DFT results

GGA-PBEsol predicts that 2H-AlAuO2 has a density of states within about 0.4 eV of the Fermi energy of 0.327 states/eV per atom.

revTPSS predicts that BCRu (space group Pmm2) (superlattice, 1/1 stacking) has a density of states within about 0.4 eV of the Fermi energy of 0.667 states/eV per atom.

HSE predicts that the calcium cobalt gold silicide CaCoAuSi2 (space group I-4m2) has a density of states within about 0.4 eV of the Fermi energy of 0.285 states/eV per atom, a spin polarization P close to the Fermi level of -9.82 % and a largest on-site spin moment of 1.949 μB.

DFT-LDA predicts that the strontium calcium niobium oxide SrCaNb2O6 (space group P4/mmm) (superlattice, 1/1 stacking) has a density of states within about 0.4 eV of the Fermi energy of 0.252 states/eV per atom.

GGA-PBEsol predicts that Ge3Pt4SiTa2Zr2 (space group P1) (superlattice, 2/2 stacking) has a density of states within about 0.4 eV of the Fermi energy of 0.483 states/eV per atom.

HSE06+D3(BJ) gives TaNbS4 (space group R3m) (2 + 2 superlattice) a density of states within about 0.4 eV of the Fermi energy of 0.428 states/eV per atom.

OFR2 gives TaNb2WGa2 intermetallic (space group P4mm) (superlattice, 1/1 stacking) a density of states within about 0.4 eV of the Fermi energy of 0.661 states/eV per atom.

BLYP predicts that Zr4Co4NiPd intermetallic (space group Pmmn) (superlattice, 2/2 stacking) has a density of states within about 0.4 eV of the Fermi energy of 1.039 states/eV per atom.

GGA-PBEsol predicts that TaNbPd intermetallic (space group P4/nbm) (superlattice, 2/2 stacking) has a density of states within about 0.4 eV of the Fermi energy of 0.926 states/eV per atom.

TPSS predicts that C2CrMoNbTa (space group P3m1) (superlattice, 1/1 stacking) has a density of states within about 0.4 eV of the Fermi energy of 0.458 states/eV per atom.

r²SCAN gives InSnCu2 intermetallic (space group P-3m1) (superlattice, 4/4 stacking) a density of states within about 0.4 eV of the Fermi energy of 0.341 states/eV per atom.

r²SCAN predicts that Pd3Pt3Cu4 intermetallic (space group P2/m) (superlattice, 1/1 stacking) has a density of states within about 0.4 eV of the Fermi energy of 0.788 states/eV per atom.